Simulation summary

Q: What does ωB97X-D3(BJ) give for gaseous WCp2H2⁻ (doublet, anion of: bis(cyclopentadienyl)dihydridotungsten) (remark: the ion is at best metastable)?
A: The θ_H-W-H is 76 °.